First-principles data

oxygen vacancy in amorphous InGaZnO4, 168-atom supercell, sample 5
functional: HSE06 + transition-state theory with r2SCAN prefactors
remark: a learned potential made the glass; not checked against measurements; corrected for the glass's own relaxation
log10 of the defect's diffusivity in cm²/s (at 100 °C, Fermi level at the conduction band minimum, with trapping at charge 0): -17.5
log10 of the defect's diffusivity in cm²/s (at 200 °C, Fermi level at the conduction band minimum, with trapping at charge 0): -14.1
log10 of the defect's diffusivity in cm²/s (at 300 °C, Fermi level at the conduction band minimum, with trapping at charge 0): -11.9
log10 of the defect's diffusivity in cm²/s (at 400 °C, Fermi level at the conduction band minimum, with trapping at charge 0): -10.4